Simulation summary

Task: estimate the r2SCAN with HSE06 band edges + a hydrogenic model with r2SCAN's band mass result for the point defect B_i in monoclinic gallium sesquioxide (growth conditions chosen to minimise the dopant's formation energy, B chemical potential -1.44 eV referenced to the element) (remark: a lower state may be missing; not checked against measurements).
Answer: formation energy with Fermi level at valence band top (charge 0) 4.66 eV

Task: estimate the transition-state theory on r2SCAN+rVV10 result for the reaction HfCp(NMe2)3 → C11H22HfN3* + H* (by C-H scission; HfCp(NMe2)3 = (cyclopentadienyl)tris(dimethylamido)hafnium) at a full inhibitor layer of benzenethiol (bound by PhSH → C6H5* + S* + ½ H2; 1.9 per nm²), less one molecule per cell, on bare Ru(0001) slab (supercell area 1.57 nm², p_gas = 10 Pa) (remark: not checked against measurements; assumes that the H is carried off; with estimated vibrations).
Answer: log10 of the net rate per site in s⁻¹, ignoring competing reactions (150 °C) 4.1, log10 of the net rate per site in s⁻¹, ignoring competing reactions (250 °C) 4.1 and log10 of the net rate per site in s⁻¹, ignoring competing reactions (350 °C) 4.0

Q: What does r2SCAN+rVV10 give for a parallel bilayer of H-MoTe2 with its upper layer shifted 5/12 of the cell's long diagonal from AbA AbA stacking (under a vertical pressure of 4 GPa, sites lettered from the bottom, anions in capitals, AbA BcB is at 1/3) (remark: not checked against measurements)?
A: The energy (enthalpy) relative to AbA BcB stacking is 29.19 meV per unit cell, the interlayer spacing between the facing atomic planes is 3.202 Å and the electrostatic potential step (vacuum above minus below) is -69.0 mV.

Task: estimate the r2SCAN with a full core hole result for an O atom (neighbours Ga at 1.85 Å (which has 4 O), Ga at 1.88 Å (3 O), Zn at 2.01 Å (5 O); 2.78 Å from the defect) at an O vacancy (charge 0; the missing O was bonded to 1 In, 1 Ga and 1 Zn; nearest metals Ga at 1.4 Å, In at 1.8 Å, Zn at 2.5 Å, In at 3.5 Å and In at 3.5 Å) in amorphous In-Ga-Zn-O (In:Ga:Zn = 1:1:4) (remark: such values missed their lab check; a learned potential made the glass).
Answer: shift of the onset of the O K-edge absorption (relative to the same atom without the defect) -0.24 eV and shift of the centroid of the O K-edge absorption (relative to the same atom without the defect) -0.14 eV

Task: estimate the one-shot HSE06 on r2SCAN+rVV10 orbitals and geometries result for a free-standing (110) film of 8 cation layers cut from cubic (fluorite, Fm-3m) CeO2 (with 2 × (O added as a peroxide) on each face per 42 Å² cell) (remark: not checked against measurements; one-shot gaps come out too wide in this compound; the k-mesh can miss a band edge).
Answer: electron affinity (mean of both faces) 2.86 eV and calculated band gap (counting any surface states) 3.72 eV

Task: estimate the r2SCAN+rVV10 result for the ligand transfer Cl* + HI → I* + HCl, which hands I to a top Ni atom (originally bonded to 5 Cl) on (10-14) surface of NiCl2 (1.44 nm² supercell) (remark: the saddle may be that of another motion).
Answer: I-Ni distance at the transition state (a bond that the reaction forms) 4.66 Å, H-Cl distance at the transition state (a bond that the reaction forms) 1.48 Å, H-I distance at the transition state (a bond that the reaction breaks) 1.98 Å, Cl-Ni distance at the transition state (a bond that the reaction breaks) 2.32 Å and lower bound on the transition state's imaginary frequency 40 cm-1

Task: estimate the r2SCAN result for RuAl (Pm-3m) (in tension along [110], other stresses relaxed) (remark: run without spin, though a magnetic state lies lower at the highest stress).
Answer: volume change (at 1% tensile strain) 0.5 %, volume change (at 2.5% tensile strain) 1.2 %, volume change (at 5% tensile strain) 2.5 %, volume change (at 7.5% tensile strain) 3.9 %, volume change (at 10% tensile strain) 5.4 % and volume change (at 12.5% tensile strain) 7.1 %

Task: estimate the transition-state theory on rev-vdW-DF2//r2SCAN+rVV10 result for the reaction O-H* + Zr(NMe2)4 → O-Zr(NMe2)3* + HNMe2 (Zr(NMe2)4 = tetrakis(dimethylamido)zirconium) at a full inhibitor layer of acetic acid (bound by AcOH + OH* → C2H3O2* + H2O; 3.4 per nm²), less one molecule per cell, on amorphous SiO2 with 4.1 OH per nm² (1.45 nm² cell, gas at 10 Pa) (remark: not checked against measurements; from a constrained structure, not a true saddle; one patch of a glass that a learned potential made; the slab has a lower form; with estimated vibrations).
Answer: log10 of the net rate per site in s⁻¹, ignoring competing reactions (150 °C) 3.2, log10 of the net rate per site in s⁻¹, ignoring competing reactions (250 °C) 1.6 and log10 of the net rate per site in s⁻¹, ignoring competing reactions (350 °C) 0.5